DFT results

Q: What does r2SCAN give for Co3SnTe5 (space group P2/m)?
A: The DOS at the Fermi level is 0.33 per eV per atom.

Task: estimate the r2SCAN result for Sn5AsP4 (space group Immm, No. 71).
Answer: DOS at the Fermi level 0.30 per eV per atom

Q: What does r2SCAN give for BaAuGe3 (space group I4mm, No. 107)?
A: The DOS at the Fermi level is 0.23 per eV per atom.

Task: estimate the r2SCAN result for Zr3Ti2Co3 (space group Cmcm, No. 63).
Answer: DOS at the Fermi level 0.91 per eV per atom

Q: What does r2SCAN give for VPtGa (space group Cmmm)?
A: The DOS at the Fermi level is 0.44 per eV per atom.

Q: What does r²SCAN+U give for Sr4CuRh2O9 (space group C2)?
A: The DOS at the Fermi level is 0.27 per eV per atom.

Task: estimate the r2SCAN result for Hf3Ir2Ga3 (space group P-62m).
Answer: DOS at the Fermi level 0.34 per eV per atom

Q: What does r2SCAN give for Sc4TiIn3 (space group I4/mmm, No. 139)?
A: The DOS at the Fermi level is 0.52 per eV per atom.

Task: estimate the r2SCAN result for MnPd3Ga2 (space group P2/m, No. 10).
Answer: DOS at the Fermi level 0.31 per eV per atom

Q: What does r²SCAN+rVV10 give for SrZrBi2 (space group R-3m, No. 166)?
A: The DOS at the Fermi level is 0.21 per eV per atom.

Task: estimate the r2SCAN result for Sc2MgIn3 (space group Cmmm).
Answer: DOS at the Fermi level 0.61 per eV per atom

Task: estimate the r2SCAN result for SrLa2Au2 (space group P4/mbm, No. 127).
Answer: DOS at the Fermi level 1.21 per eV per atom

Task: estimate the r2SCAN result for Y2ScAuO (space group P4/mmm, No. 123).
Answer: DOS at the Fermi level 0.81 per eV per atom

Task: estimate the r2SCAN result for Mg2Cu6Ga5 (space group Pm-3, No. 200).
Answer: DOS at the Fermi level 0.24 per eV per atom

Task: estimate the r2SCAN result for Ti3Fe2Be (space group P4/mmm).
Answer: DOS at the Fermi level 0.15 per eV per atom

Q: What does r2SCAN give for Y3Pt4Ga4 (space group Immm, No. 71)?
A: The DOS at the Fermi level is 0.53 per eV per atom.

Q: What does r2SCAN give for NbVWMo (space group F-43m)?
A: The DOS at the Fermi level is 0.76 per eV per atom.

Task: estimate the r2SCAN result for Ba2In4Sn3Ge (space group P-4m2).
Answer: DOS at the Fermi level 0.34 per eV per atom

Q: What does r2SCAN give for CoS2 (space group Pa-3)?
A: The DOS at the Fermi level is 0.32 per eV per atom.

Task: estimate the r2SCAN result for Mg8PtGa2 (space group C2/m, No. 12).
Answer: DOS at the Fermi level 0.27 per eV per atom

Task: estimate the r2SCAN result for HfPd3Ga2 (space group P-3m1, No. 164).
Answer: DOS at the Fermi level 0.39 per eV per atom

Task: estimate the r2SCAN result for ScAg2Al (space group Fm-3m).
Answer: DOS at the Fermi level 0.37 per eV per atom

Task: estimate the r2SCAN result for Pd2AuBi (space group Fm-3m, No. 225).
Answer: DOS at the Fermi level 0.33 per eV per atom

Q: What does r²SCAN+rVV10 give for LaAuSb2 (space group I4/mmm, No. 139)?
A: The DOS at the Fermi level is 0.23 per eV per atom.